amorphous InGaZnO4 (cooled at 270 K/ps), O atom (bonded to 2 In, 1 Ga and 1 Zn; 3.49 Å from the defect) at interstitial H (charge +1; as a hydroxyl; nearest metals Ga at 2.4 Å, In at 2.6 Å, In at 2.8 Å, Zn at 2.9 Å and Ga at 3.1 Å)
functional: HSE06 on r²SCAN geometries
remark: such values missed their lab check; a learned potential made the glass
NQCC C_Q for ¹⁷O: 3.15 MHz